First-principles data

When Sc3BSe6 (P-3) is calculated with r2SCAN+rVV10, the enthalpy of formation is -1.44 eV per atom.
We ran r2SCAN+rVV10 on CuTiSbS4 (P3m1) and found that its enthalpy of formation is -0.76 eV per atom.
We ran r²SCAN on CaLa3Mg5 (P4/nmm) and found that its enthalpy of formation is -0.12 eV per atom.
When ScGaO (P-1) is calculated with r²SCAN, the enthalpy of formation is -2.27 eV per atom.
In the lab, MnSi (P213) shows a formation enthalpy of -58.62 kJ/mol. When MnSi (Cmcm) is calculated with r²SCAN, the enthalpy of formation is -0.20 eV per atom.
We ran HSE06 on PbOs2O6 (P4/mmm) and found that its enthalpy of formation is -0.90 eV per atom.
When NbVMn6 (Pm-3) (spin-unpolarized) is calculated with r²SCAN, the enthalpy of formation is 0.44 eV per atom.
We ran r²SCAN on MnFe4C3 (Cmcm) and found that its enthalpy of formation is 0.26 eV per atom.